| compound | space group | functional | net magnetic moment μ [μ_B/atom] |
|---|---|---|---|
| CaBiS2Cl | #62 | r2SCAN+rVV10 | 0.00 |
| Sr3Fe2O5 | #71 | DFT (r2SCAN) | 0.00 |
| HgCl2 | #36 | r2SCAN+rVV10 | 0.00 |
| (POCl3)(Cl2) | Cm | PBE+D3 | 0.00 |